| Crystal | Space group | Method | Result | experiment |
|---|---|---|---|---|
| monoclinic CaBiMnO5 | P2_1/c | r2SCAN+U | hole effective mass mh* at 5° from [001] 2.4 mₑ; effective hole mass parallel to b 2.9 mₑ; hole effective mass at 5° from the normal to the bc plane 31 mₑ | - |
| Cs2RbNpF8 | I-4m2 | DFT (r2SCAN) | saturation magnetization 0.092 T | - |
| cubic perovskite RbPdF3 | - | DFT (r2SCAN) | energy separation to the next valence band of the same spin 0.00 eV | - |
| triclinic C14H40N12O12Pt2 | P-1 | r2SCAN+rVV10 | hull distance 324 meV/atom; cohesive energy 4.11 eV atom⁻¹; density 2.41 g/cm^3; energy of formation including the spin-orbit interaction -0.295 eV atom⁻¹ | - |
| hexagonal CrTa3Se6 | P6_322 | DFT (r2SCAN) | saturation magnetization 0.18 T; P(EF) 82 % | - |
| tetragonal K2VCl4 | I4/mmm | r2SCAN+U+rVV10 | conduction-band effective mass 1.30 mₑ | - |
| orthorhombic Y3CrC3 | Cmcm | DFT (r2SCAN) | B0 124 GPa | - |
| orthorhombic Zn2NF | Pna2_1 | hybrid DFT (HSE06) | calculated E_gap 3.16 eV | Zn2NF (phase not stated): band gap = 2.8 eV |